Computed values

[r²SCAN] K4Ti7O14 (P21): calculated direct gap E_g^dir = 0.29 eV
[r²SCAN] CaCu5-type YCu5(21-31) (P6/mmm): γ_surf = 1.59 J/m2
[HSE06] CoSn3O7 (P-1): calculated direct gap E_g^dir = 1.91 eV
[r²SCAN] Fe5Pt3 (P4/mmm): E_f = -0.12 eV per atom
[r²SCAN] Mn7Ni17Sn8 (Fm-3m): E_f = -0.21 eV per atom
[r²SCAN] Zn19Hf3Zr16NbN40 (Cm), H at an interstitial site: single-atom hydrogen binding energy in the host = 1.93 eV, relaxation volume of one H interstitial = 0.8 Å^3
[a learned potential, on slabs that it relaxed and DFT didn't] CsRu2Au2Ga4 (I4/mmm): average surface energy of the equilibrium crystal shape from slabs relaxed with a machine-learned potential rather than DFT = 0.76 J/m2, area fraction of the dominant facet family in the Wulff shape (MLIP-relaxed slabs, no DFT relaxation) = 47 %, Wulff shape flatness (MLIP-relaxed slabs, no DFT relaxation) = 2.47, elongation of the Wulff polyhedron based on surface slabs relaxed by a machine-learned force field instead of DFT = 1, sphericity of the equilibrium crystal shape from slabs relaxed with a machine-learning potential rather than DFT = 0.83
[r²SCAN] A15 Mo3Ge: bulk elastic modulus = 253 GPa
[learned potential, on a structure that it relaxed and DFT didn't] Nb2VS4 (Pnnm), (010) surface: H adsorption energy from a machine-learned potential (geometry optimized with that potential, not DFT) = -0.26 eV, N adsorption energy from a machine-learned potential (geometry optimized with that potential, not DFT) = -0.33 eV, hydrogen adsorption energy minus nitrogen adsorption energy from a machine-learning force field (MLFF), on an MLFF-optimised structure not optimised by DFT = 0.07 eV
[r²SCAN] SrTaOF5 (Pmmn): net magnetization = 0.00 μB/atom
[r2SCAN+U] NaCa3Mn4HSi8O23 (P1): largest atomic magnetic moment = 4.25 μB, magnetisation μ_0M = 0.00 T, ferromagnetic stabilization energy relative to the lowest competing magnetic order = -11.3 meV per magnetic atom
[r²SCAN] CaSmAlSiO6 (R3) (remark: 4f moments left out): net magnetization = 0.00 μB/atom
[HSE06] Sr2AlNbO6 (Fm-3m): E_f = -3.10 eV per atom
[r2SCAN+rVV10] BiGaO3 (Pcca): V/N = 13.7 Å^3/atom
[r²SCAN] Gd3Mg2Si3O11N (I-4): shear elastic modulus = 93 GPa, E-modulus = 234 GPa
[HSE06] Zn5GeF12 (C2/m): net magnetization = 0.00 μB/atom
[r²SCAN] RbAlTiO4 (Pna21): E_f = -3.05 eV per atom
[r²SCAN] Ir3Cd2P (P4132): net magnetization = 0.00 μB/atom
[r²SCAN] Li2Zn3Sn2S8 (P-4): density ρ = 3.59 g/cm3, energy relative to competing phases = 27 meV per atom, cohesive energy = 3.41 eV per atom
[r²SCAN] LiCdAlP2 (P-4m2): net magnetization = 0.00 μB/atom
[r²SCAN] Gd13Sc3O24 (R-3): E_f = -3.72 eV per atom
[G0W0@r2SCAN] CsSi (I-42m): calculated G0W0 band gap = 2.26 eV
[r2SCAN+U] CuMn2O4 (Imma): density ρ = 5.37 g/cm3, energy relative to competing phases = 29 meV per atom, density of states at the Fermi energy = 0.09 per eV per atom; vs observed: CuMn2O4 (Fd-3m): density 5270 kg/m³
[the study of a defect (r2SCAN, along one configuration coordinate)] BaSr3Te2Se2 (R3m), Rb incorporated on the Sr sublattice: Huang-Rhys factor of the defect = 17.5, room-temperature linewidth of the acceptor emission band = 0.31 eV